Computed values

1. tetragonal SrMg3Ir intermetallic (P4/nmm): DFT (r2SCAN) Sr 4d PDOS at E_F (states/eV/Sr atom) 0.87, Ir 5d PDOS at E_F (states/eV/Ir atom) 0.15
2. orthorhombic Ca5MgZn6 intermetallic (Immm): DFT (r2SCAN) Ca 3d PDOS at E_F (states/eV/Ca atom) 0.71, Zn 3d PDOS at E_F (states/eV/Zn atom) 0.005
3. tetragonal Sc5MgGa4 intermetallic (P4/mmm): DFT (r2SCAN) Sc 3d PDOS at E_F (states/eV/Sc atom) 0.77, Ga 4s PDOS at E_F (states/eV/Ga atom) 0.026, Ga 4p PDOS at E_F (states/eV/Ga atom) 0.14
4. rhombohedral plutonium rhodium silicide Pu2Rh3Si (R-3m): DFT (r2SCAN) Pu 6d PDOS at E_F (states/eV/Pu atom) 0.30, Pu 5f PDOS at E_F (states/eV/Pu atom) 1.16, Rh 4d PDOS at E_F (states/eV/Rh atom) 0.31, Si 3p PDOS at E_F (states/eV/Si atom) 0.32
5. orthorhombic Sc2Zr5Al intermetallic (Amm2): DFT (r2SCAN) Sc 3d PDOS at E_F (states/eV/Sc atom) 0.79, Zr 4d PDOS at E_F (states/eV/Zr atom) 1.00, Al 3p PDOS at E_F (states/eV/Al atom) 0.35
6. cubic Ta4C3N (Pm-3m): DFT (r2SCAN) Ta 5d PDOS at E_F (states/eV/Ta atom) 0.48, C 2p PDOS at E_F (states/eV/C atom) 0.15, N 2p PDOS at E_F (states/eV/N atom) 0.12
7. monoclinic cadmium bismuth antimonide CdBiSb (C2): r2SCAN+rVV10 Cd 4d PDOS at E_F (states/eV/Cd atom) 0.001, Bi 6s PDOS at E_F (states/eV/Bi atom) 0.012, Bi 6p PDOS at E_F (states/eV/Bi atom) 0.097, Sb 5s PDOS at E_F (states/eV/Sb atom) 0.008, Sb 5p PDOS at E_F (states/eV/Sb atom) 0.073
8. orthorhombic MgInSn3 intermetallic (Ama2): DFT (r2SCAN) In 5s PDOS at E_F (states/eV/In atom) 0.044, In 5p PDOS at E_F (states/eV/In atom) 0.32, Sn 5s PDOS at E_F (states/eV/Sn atom) 0.041, Sn 5p PDOS at E_F (states/eV/Sn atom) 0.40
9. tetragonal NbNi9Cu2 intermetallic (P4/mmm): DFT (r2SCAN) Nb 4d PDOS at E_F (states/eV/Nb atom) 0.55, Ni 3d PDOS at E_F (states/eV/Ni atom) 0.71, Cu 3d PDOS at E_F (states/eV/Cu atom) 0.27
10. Y2Ni3Zn (P63/mmc): DFT (r2SCAN) Y 4d PDOS at E_F (states/eV/Y atom) 0.59, Ni 3d PDOS at E_F (states/eV/Ni atom) 0.42, Zn 3d PDOS at E_F (states/eV/Zn atom) 0.012
11. orthorhombic scandium platinum germanide Sc2Pt3Ge2 (Pbam): DFT (r2SCAN) Sc 3d PDOS at E_F (states/eV/Sc atom) 0.31, Pt 5d PDOS at E_F (states/eV/Pt atom) 0.14, Ge 4s PDOS at E_F (states/eV/Ge atom) 0.013, Ge 4p PDOS at E_F (states/eV/Ge atom) 0.18
12. rhombohedral yttrium chromium sulfide YCr6S8 (R-3): DFT (r2SCAN) Y 4d PDOS at E_F (states/eV/Y atom) 0.070, Cr 3d PDOS at E_F (states/eV/Cr atom) 0.30, S 3p PDOS at E_F (states/eV/S atom) 0.063